Crystal & System & Theory & Remark & Initial-state O 1s core-level shift (CLS) from the mean O binding energy in the defect-free film [eV] & Initial-state O 1s core-level shift (CLS) from the same atom's binding energy in the pristine structure [eV] \\
\hline
amorphous InGaZnO$_{4}$ quenched at 3 K/ps & O atom (bonded to 1 In, 2 Ga and 1 Zn; 2.74 Å from the defect) at an O vacancy holding two H (charge 0; as two H on metals; the missing O was bonded to 1 In, 1 Ga and 2 Zn; nearest metals Ga at 1.9 Å, Zn at 2.2 Å, In at 2.4 Å, Zn at 2.5 Å and Ga at 3.5 Å) & DFT-r2SCAN & not checked against measurements; a learned potential made the glass; with the core hole its sign may differ & 0.43 & 0.09 \\